First-principles data

As measured, YAlO3 (perovskite, Pnma) has a formation enthalpy of -1813.4 kJ/mol (298 K). SevenNet-0 (machine-learned potential) gives YAlO3 in I4/mcm a ΔEf of -3.30 eV atom⁻¹.

DFT-PBE predicts that ZrTiTa2Si2 in Amm2 (remark: doubtful: it includes the strain energy of another functional's geometry) has a ΔEf of -0.23 eV atom⁻¹.

PBE+D3 gives HgZn2Se3 in Immm a ΔEf of -0.32 eV atom⁻¹.

DFT-PBEsol gives InGaAl2P4 in P-42m a ΔEf of -0.43 eV atom⁻¹.